crystal & space group & method & result \\
\hline
NaLiYCl5 & C2/c & r²SCAN+rVV10 & Y 4d orbital occupancy per atom 1.6; Cl 3p orbital occupancy per atom 5.6; DOS-weighted average of E − E_VBM over occupied Cl 3p states -1.06 eV \\
hexagonal CuGeHo & P63mc & DFT-r2SCAN & perceptual lightness L* 82; CIELAB a* -3; yellowness (b*) 11; chroma in the CIE L*a*b* colour space 11 \\
monoclinic AgCl8Hg2Rb2 & C2/m & r²SCAN+rVV10 & electron mass parallel to the b-axis 1.6 m_e \\
orthorhombic N6O14Zn & Fdd2 & r²SCAN+rVV10 & Vzz at the Zn nucleus -2.19 ×10²¹ V/m²; EFG asymmetry parameter η at the Zn site 0.53; Zn quadrupolar coupling magnitude 6.45 MHz; highest nuclear quadrupole resonance frequency of zinc 1.84 MHz \\
monoclinic As2Cs2F10O & P21/m & r²SCAN shifted to the HSE06 gap & direct optical absorption onset E_onset at 1 μm⁻¹ 7.12 eV; computed absorption onset energy minus bandgap 0.34 eV; direct optical absorption onset E_onset at 10 μm⁻¹ 8.43 eV; α_direct at λ = 589 nm 0.00 per μm; η_max of an ideal 0.5 μm thick solar cell (direct transitions only) 0.0 % \\
monoclinic ClCu3Se2 & Cc & DFT-r2SCAN & Vzz at the Cl nucleus 0.64 ×10²¹ V/m²; EFG asymmetry parameter η at the Cl site 0.88; Cl quadrupolar coupling magnitude 1.27 MHz; highest nuclear quadrupole resonance frequency of chlorine 0.713 MHz \\
Fe4Co8Al3Si & R-3m & DFT-r2SCAN & shear modulus G 122 GPa; elastic modulus 308 GPa; lateral contraction ratio ν 0.26; mass density 7.43 g cm⁻³; B 212 GPa; universal elastic anisotropy index 0.64 \\
monoclinic KMnO5Pa & C2/c & r²SCAN+U shifted to the HSE06 gap & refractive index in the long-wavelength limit 2.05; optical dielectric constant 4.18; index of refraction at 589 nm 2.25; long-wavelength refractive-index anisotropy 0.128; 589 nm birefringence 0.251; direct optical absorption onset E_onset at 1 μm⁻¹ 2.20 eV \\